First-principles data

rVV10 gives Xe (xenon) [No. 225] (at 4 GPa) a bulk modulus B0 of 27 GPa. As measured, Xe (fcc, Fm-3m) at ambient pressure has a bulk modulus of 3.6 GPa (low temperature).

BEEF-vdW predicts that TiAlCu3 [R-3m] (R-3m order with 57% unlike pairs) has a near-Fermi-level density of states (DOS, window half-width ≈ 0.4 eV) of 0.579 states/eV per atom, a spin polarization around the Fermi energy of 6.78 % and a maximum site-projected spin moment of 0.346 μB.